DFT results

Within r2SCAN molecular dynamics, the recoil ejection of F from the surface of F/Si(100) at a coverage of 1.7 nm⁻² (substrate initially bare with p(2×2) buckled dimers) (outermost F coordinated to 1 Si of the surface, one run after a 6.785 eV kick straight out along the normal, lateral cell area 1.18 nm², 0 K) is found to have a largest force drawing F back toward the surface of 3.93 eV/Å, an upward shift of the fluorine atom where the force is largest of 0.45 Å, an angle between the flight direction and the surface normal as the F comes clear of 16 °, a lateral KE of the ejected F as it comes clear of 0.07 eV, an E_kin of the slab at the instant the ejected F clears the surface of 0.31 eV and a max. displacement in the slab as the F gets clear of 0.47 Å.